DFT results

Bi2Sn2Te5 (space group P-3m1, #164), (0001) facet by HSE06, as a correction to r2SCAN+rVV10 => ionisation energy by HSE06 at the most stable face 4.61 eV, electron affinity by HSE06 4.13 eV
M-SbOF, (010) facet by HSE06, as a correction to r2SCAN+rVV10 => ionisation energy by HSE06 at the most stable face 6.75 eV, electron affinity by HSE06 2.34 eV
CuCdGaS3 (space group Cm, #8), (010) facet by HSE06, as a correction to r2SCAN+rVV10 => ionisation energy by HSE06 at the most stable face 5.62 eV, electron affinity by HSE06 4.07 eV
CaDy2Te4 (space group C2/m, #12), (201) facet by HSE06, as a correction to r2SCAN (remark: about 0.4 eV less on a face of like energy; 4f levels left out) => ionisation energy by HSE06 at the most stable face 5.65 eV, electron affinity by HSE06 4.07 eV
Sb8Se9S3 (space group P-1, #2), (001) facet by HSE06, as a correction to r2SCAN+rVV10 => ionisation energy by HSE06 at the most stable face 5.35 eV, electron affinity by HSE06 3.90 eV
CdBeS2 (space group Pna21), (010) surface by HSE06, as a correction to r2SCAN+rVV10 => ionisation energy by HSE06 at the most stable face 6.79 eV, electron affinity by HSE06 3.05 eV
Rb2MgO2 (space group Ibam), (010) surface by HSE06, as a correction to r2SCAN+rVV10 (remark: about 0.9 eV less on a face of like energy) => ionisation energy by HSE06 at the most stable face 3.10 eV, electron affinity by HSE06 -1.01 eV
PbCu2O2 (space group C2/c, #15), (111) facet by HSE06, as a correction to r2SCAN+rVV10 (remark: about 0.4 eV less on a face of like energy) => ionisation energy by HSE06 at the most stable face 5.16 eV, electron affinity by HSE06 3.67 eV
InGaTe3 (space group Cc, #9), (010) facet by HSE06, as a correction to r2SCAN+rVV10 => ionisation energy by HSE06 at the most stable face 5.00 eV, electron affinity by HSE06 3.70 eV
CoSi3P3 (space group P21), (101) surface by HSE06, as a correction to r2SCAN+rVV10 => ionisation energy by HSE06 at the most stable face 5.81 eV, electron affinity by HSE06 3.91 eV
Mg2Si (space group Fm-3m), (111) surface by HSE06, as a correction to r2SCAN+rVV10 => ionisation energy by HSE06 at the most stable face 3.34 eV, electron affinity by HSE06 2.79 eV